Calculated properties

Q: What does SCAN give for Hf2ZrSn3N8 (space group C2/m, #12)?
A: The hole mass (harmonic mean over directions) is 0.419 m_e.

Q: What does PBE give for Pb4SSe2Te (space group C2/m) (remark: doubtful)?
A: The hole mass (harmonic mean over directions) is 0.117 m_e.

Q: What does PBEsol give for MgZnAl4O8 (space group F-43m, #216) (remark: doubtful)?
A: The hole mass (harmonic mean over directions) is 1.055 m_e.

Q: What does PBEsol give for ScInGa2O6 (space group P-3m1)?
A: The hole mass (harmonic mean over directions) is 2.278 m_e, the shear modulus (Hill average) is 80.38 GPa, the Young's modulus (Hill average) is 211.5 GPa, the elastic constant C11 is 294.8 GPa and the elastic constant C12 is 157.4 GPa.

Task: estimate the PBEsol result for Y2ScInN4 (space group C2/m, #12).
Answer: hole mass (harmonic mean over directions) 0.579 m_e

Q: What does PBE+D3(BJ) give for Hg2GeO4 (space group Fddd, #70) (remark: doubtful)?
A: The hole mass (harmonic mean over directions) is 1.937 m_e.

Q: What does PBEsol give for Ba2CaF6 (space group P-3m1, #164) (remark: doubtful)?
A: The hole mass (harmonic mean over directions) is 5.190 m_e.

Q: What does PBE give for Na2GeS3 (space group Cmc21)?
A: The hole mass (harmonic mean over directions) is 1.405 m_e.

Q: What does PBEsol give for a two-dimensional (2D) nanosheet of Bi2Te3 (bismuth telluride)?
A: The hole mass (harmonic mean over directions) is 0.833 m_e.

Task: estimate the LAK result for AgInGe2O6 (space group R-3, #148) (remark: doubtful).
Answer: hole mass (harmonic mean over directions) 2.801 m_e

Q: What does optB88-vdW give for a sheet of HfSSe (space group P2/m) (2 layers)?
A: The hole mass (harmonic mean over directions) is 0.196 m_e.

Task: estimate the PBE result for In2AlGaO6 (space group R3, #146) (remark: doubtful).
Answer: hole mass (harmonic mean over directions) 1.903 m_e

Q: What does PBE give for Cd5SSe4 (space group R3m)?
A: The hole mass (harmonic mean over directions) is 0.168 m_e, the shear modulus (Hill average) is 15.24 GPa, the Young's modulus (Hill average) is 41.23 GPa, the elastic constant C11 is 71.66 GPa and the elastic constant C12 is 36.08 GPa.

Task: estimate the rev-vdW-DF2 result for SnGeSSe (space group Pmc21).
Answer: hole mass (harmonic mean over directions) 0.346 m_e

Q: What does r2SCAN+D3(BJ) give for Na8Ti3SnO12 (space group C2, #5) (remark: doubtful)?
A: The hole mass (harmonic mean over directions) is 1.520 m_e.

Task: estimate the RPBE+D3 result for In4Se3S (space group Pmn21, #31).
Answer: hole mass (harmonic mean over directions) 0.192 m_e